grain-boundary self-diffusion of Ag along the Σ5 (310)[001] STGB in fcc Ag by GGA-PBEsol (remark: the same calculation in r2SCAN missed its lab check) => Ea along [001], with any defect formation energy included 0.55 eV, Ea along [13̄0], with any defect formation energy included 0.84 eV, activation energy difference relative to bulk diffusion, along the easiest direction -1.17 eV